First-principles data

* ordered In$_{0.2}$Ga$_{0.4}$Al$_{0.4}$ in C2/m: r2SCAN quadrupole coupling size (Ga) 17.4 MHz, highest NQR line (Ga) 9.21 MHz, field gradient Vzz (Al) 0.56 ×10²¹ V/m², field gradient's asymmetry (Al) 0.41, quadrupole coupling size (Al) 2.00 MHz, highest NQR line (Al) 0.581 MHz
* Ge$_{3}$Ir$_{4}$SbSr$_{2}$ in P$\bar{4}$m2: r2SCAN quadrupole coupling size (Sb) 196 MHz, highest NQR line (Sb) 58.7 MHz
* BaSrTi2O6 in I4mm: r2SCAN quadrupole coupling size (Sr) 0.653 MHz, highest NQR line (Sr) 0.109 MHz, field gradient Vzz (Ti) 1.02 ×10²¹ V/m², field gradient's asymmetry (Ti) 0.34, quadrupole coupling size (Ti) 6.07 MHz, highest NQR line (Ti) 1.29 MHz
* CsKBeBr4 in P21/m: r²SCAN+rVV10 quadrupole coupling size (K) 1.66 MHz, highest NQR line (K) 0.869 MHz, field gradient Vzz (Be) 0.07 ×10²¹ V/m², field gradient's asymmetry (Be) 0.18, quadrupole coupling size (Be) 0.089 MHz, highest NQR line (Be) 0.045 MHz
* K$_{2}$MgS$_{2}$ in Ibam: r²SCAN+rVV10 quadrupole coupling size (Mg) 3.36 MHz, highest NQR line (Mg) 0.967 MHz, field gradient Vzz (S) -1.87 ×10²¹ V/m², field gradient's asymmetry (S) 0.15, quadrupole coupling size (S) 3.14 MHz, highest NQR line (S) 1.58 MHz
* Ni$_{2}$Pt$_{5}$V in Pbam: r2SCAN quadrupole coupling size (Ni) 9.33 MHz, highest NQR line (Ni) 4.69 MHz
* HfN$_{4}$TaY$_{2}$ in P2/m: r2SCAN quadrupole coupling size (Ta) 228 MHz, highest NQR line (Ta) 46.5 MHz
* AgNiPd in P4/nmm: r2SCAN quadrupole coupling size (Pd) 16.4 MHz, highest NQR line (Pd) 4.91 MHz, field gradient Vzz (Ag) -0.29 ×10²¹ V/m², field gradient's asymmetry (Ag) 0.00
* CaMg$_{6}$Sc in P$\bar{6}$m2: r2SCAN quadrupole coupling size (Sc) 7.88 MHz, highest NQR line (Sc) 1.69 MHz
* Cu$_{2}$EuKTe$_{4}$ in P4mm: r²SCAN+rVV10 quadrupole coupling size (Eu) 13.9 MHz, highest NQR line (Eu) 4.18 MHz, field gradient Vzz (Cu) -1.80 ×10²¹ V/m², field gradient's asymmetry (Cu) 0.09, quadrupole coupling size (Cu) 9.56 MHz, highest NQR line (Cu) 4.79 MHz
* MnO$_{12}$TiV$_{4}$ in C2: r²SCAN+U quadrupole coupling size (Ti) 13.6 MHz, highest NQR line (Ti) 2.87 MHz
* La$_{2}$Se$_{5}$Zr in Pnma: r²SCAN+rVV10 quadrupole coupling size (Zr) 23.8 MHz, highest NQR line (Zr) 6.63 MHz